According to r2SCAN with spin-orbit coupling, self-consistent, ZnReF6 [P4/m] has a MCA constant K from self-consistent r2SCAN calculations of -3.21 MJ/m³ and a magnetocrystalline anisotropy energy (MAE) per magnetic atom from self-consistent r²SCAN calculations of -2.392 meV.

According to DFT-r2SCAN, CsKTe [F-43m] has a magnetic moment of 0.0 Bohr magnetons per atom.

According to DFT-r2SCAN, SrFe<sub>2</sub>P<sub>4</sub> [I4/mmm] has a ΔE<sub>f</sub> of -0.6 eV per atom.

At the r2SCAN+rVV10 level, RbAgHgTe<sub>2</sub> [I-4m2] shows a cell volume per atom of 32 A^3/atom.

At the DFT-r2SCAN level, SrCa<sub>2</sub>SnS<sub>4</sub> [R-3m] shows a calculated density of 3.48 g cm⁻³, a formation energy with respect to competing phases of 59 meV atom⁻¹ and an atomisation energy per atom of 4.54 eV per atom.

According to a learned potential, which relaxed it where DFT didn't, Rb2Pb2S3 [C2/c] has a MLIP-optimized volume of 31.27 A^3/atom, a MLIP formation energy of the MLIP-relaxed structure of -0.860 eV per atom and an energy above hull (E<sub>hull</sub>) from relaxation with only a machine learning interatomic potential of -18 meV atom⁻¹.

According to r2SCAN linear response, mean field, BaFe<sub>2</sub>Se<sub>4</sub> [I4/m] has a molecular-field Néel point from a linear-response calculation of 1867 K.

At the DFT-r2SCAN level, CsAgPO4 [Cmme] shows a ΔE<sub>f</sub> of -1.8 eV per atom.

According to DFT-r2SCAN, ThFeNi2Pt2 [Cm] has a computed bandgap energy of 0.0 eV.

According to r2SCAN+U+rVV10, Na2MnI4 [Pbam] has a cell volume per atom of 34 A^3/atom.

According to r2SCAN+rVV10, EuHgPb [P6<sub>3</sub>mc] has a calculated density of 10.92 g cm⁻³, a formation energy with respect to competing phases of -16 meV atom⁻¹, an atomisation energy per atom of 2.68 eV per atom and a D(E<sub>F</sub>) of 0.15 per eV per atom.

At the DFT-PBE level, C14 Laves phase TiFe<sub>2</sub> shows a calculated density of 6.93 g cm⁻³, a formation energy with respect to competing phases of 9 meV atom⁻¹, an atomisation energy per atom of 5.33 eV per atom and a D(E<sub>F</sub>) of 1.09 per eV per atom.

According to r2SCAN+rVV10, copper niobium sulfide [I-42m] has a calculated density of 4.51 g cm⁻³, a formation energy with respect to competing phases of 58 meV atom⁻¹ and an atomisation energy per atom of 4.57 eV per atom.

At the DFT-PBE level, Ba<sub>2</sub>BC<sub>2</sub> [I4/mmm] shows a ΔE<sub>f</sub> of 0.2 eV per atom.

At the rev-vdW-DF2 level, CsAs4O6F [P1] shows a computed bandgap energy of 3.0 eV.

According to DFT-r2SCAN, Cu7Mn3O10 [C2/m] has a cell volume per atom of 14 A^3/atom.

At the DFT-r2SCAN level, indium orthovanadate [Cmcm] shows a calculated density of 4.69 g cm⁻³ and an atomisation energy per atom of 5.35 eV per atom. When InVO4 (phase not stated) is measured, the density is 4.61 g/cm³ (crystalline phase).

According to r2SCAN+rVV10, HgMoTe [P63/mmc] (no spin) has a calculated density of 8.82 g cm⁻³, an atomisation energy per atom of 3.20 eV per atom and a D(E<sub>F</sub>) of 0.43 per eV per atom.

At the G0W0 from r2SCAN level, KNaO [P-1] (start: r²SCAN) shows a minimum direct G0W0 band gap (r2SCAN starting point) of 3.77 eV and a difference between the direct and fundamental band gaps (G0W0 from r2SCAN) of 0.05 eV.

According to DFT-r2SCAN, Mn<sub>3</sub>RuC [P-4m2] has a magnetic moment of 0.0 Bohr magnetons per atom.

According to DFT-r2SCAN, NiAuIn<sub>2</sub> [P-3m1] has a computed bandgap energy of 0.0 eV.

According to DFT-r2SCAN, ordered Ba<sub>0.5</sub>Sr<sub>0.5</sub>VO<sub>3</sub> [Fm-3m] has a modulus of rigidity (G) of 110 GPa and an elastic modulus of 277 GPa.

At the r2SCAN+rVV10 level, Li2MnCl4 [Cmmm] shows a maximum local moment m<sub>max</sub> of 4.42 μB, a magnetization of 0.00 T and an energy advantage of parallel spin alignment over the best alternative arrangement of -4 meV per magnetic atom.

At the DFT-PBEsol level, MnNi<sub>6</sub>Al [P4/mmm] shows a phonon-limited resistivity along the most conductive direction at 300 K of 7.83 μΩ-cm, a mean spin polarisation of the phonon-limited current of 67 %, a magnitude of the mean phonon-limited current spin polarization of 67 % and a max. current spin polarization P<sub>max</sub> over all directions (e–ph scattering only) of 68 %.